Computed values

At the r2SCAN level, Ga1 Hf4 N2 Pb1 Tl1 [Pmn2_1] shows a heat of formation of -0.94 eV atom⁻¹.
At the SCAN level, Be4 N4 Th1 [I4/mcm] shows a heat of formation of -1.34 eV atom⁻¹.
At the the study of doping limits (r²SCAN, against HSE06's band edges) level, zinc-blende GaAs [F-43m] shows an n-type doping limit below the CBM of -0.34 eV, a p-type Fermi-level pinning energy above the valence-band maximum of -0.92 eV and a doping limit (lesser of n-type and p-type) of -0.92 eV.
At the HSE06 level, Rb2HfO2(O2) [C2/c] shows a calculated band-gap energy of 5.41 eV.
According to r²SCAN+rVV10, Cs2 Ge1 Se2 Te1 [C2/m] has a net spin moment of 0.00 μB per atom.
According to r2SCAN, Ga2 Hf1 [I4_1/amd] has a heat of formation of -0.51 eV atom⁻¹.
According to r2SCAN, S3 Se5 Tl1 V4 [Cm] has a bulk elastic modulus of 27 GPa.
At the r2SCAN level, K1 Li5 Nb6 O12 [P-3m1] shows a volume per atom of 10.0 Å³ per atom.